Simulation summary

* cubic K2SnBr6 (Fm-3m), -1.5% biaxial strain in the (110) plane, other dimensions held: PET-MAD-S 1.6 (machine-learned potential) lowest optical phonon at the zone centre (negative if imaginary) -33.00 cm⁻¹
* tetragonal SrTiO3, under biaxial strain of +1.5% in the (001) plane: PBEsol lowest optical phonon at the zone centre (negative if imaginary) -154.1 cm⁻¹, mean electronic relative permittivity 6.395, long-wavelength refractive index (mean over directions) 2.529; vs experiment: unstrained SrTiO3 (Pm-3m): electronic permittivity 6.1 (refractive index squared), refractive index 2.49 (average index)
* tetragonal Th3Pb2 (P4/mbm): SevenNet-l3i5 (machine-learned potential) lowest optical phonon at the zone centre (negative if imaginary) 32.10 cm⁻¹
* monoclinic ordered In0.5Ga0.5P0.75As0.25 (Cm), at the lattice parameters of In2Ga2P3Sb: PET-OMat-S (machine-learned potential) lowest optical phonon at the zone centre (negative if imaginary) 53.02 cm⁻¹
* cubic MgZn4O8 (F-43m): MACE-MPA-0 (machine-learned potential) lowest optical phonon at the zone centre (negative if imaginary) 65.30 cm⁻¹
* hexagonal La2HfN2O2 (P-6m2): MACE-MPA-0 (machine-learned potential) lowest optical phonon at the zone centre (negative if imaginary) 20.79 cm⁻¹
* trigonal ordered CuIn0.5Al0.5O2 (P-3m1): MACE-MPA-0+D3(BJ) (machine-learned potential) lowest optical phonon at the zone centre (negative if imaginary) 44.01 cm⁻¹
* rhombohedral ScLaBiAlO6 (R3): SevenNet-l3i5 (machine-learned potential) lowest optical phonon at the zone centre (negative if imaginary) 90.14 cm⁻¹